Computed values

formula & case & method & H-O distance at the transition state (a bond that the reaction forms) [Å] & Ti-O distance at the transition state (a bond that the reaction forms) [Å] & O-H distance at the transition state (a bond that the reaction breaks) [Å] & Ti-O distance at the transition state (a bond that the reaction breaks) [Å] & lower bound on the transition state's imaginary frequency [cm-1] \\
\hline
hydroxylated α-Al$_2$O$_3$(0001) surface bearing 15.3 bridging OH per nm² & reaction O-H* + Ti(OEt)4 → O-Ti(OEt)3* + EtOH (first ligand exchange), 1.37 nm² surface cell & r2SCAN+rVV10 & 1.97 & 1.92 & 0.98 & 1.90 & 1020 \\